{"formula": "AlCuNiZr", "sg": "No. 187", "xc": "HSEsol", "remark": "doubtful: it includes the strain energy of another functional's geometry", "relative energy vs. the F-43m polymorph [meV atom⁻¹]": 28.86}
{"formula": "TiPtSi", "sg": "P63mc", "xc": "HISS", "remark": "doubtful: it includes the strain energy of another functional's geometry", "relative energy vs. the F-43m polymorph [meV atom⁻¹]": 69.34}